With HISS, we obtain for the (110) surface of sellaite (magnesium difluoride) (16.4 Å film) (remark: doubtful: it includes the strain energy of another functional's geometry) an E_surf of 0.69 J m⁻².

With DFT-r2SCAN, we obtain for the (010) surface of Pt₂AuZn₆ (C2/m) (7.6 Å film) an E_surf of 1.34 J m⁻².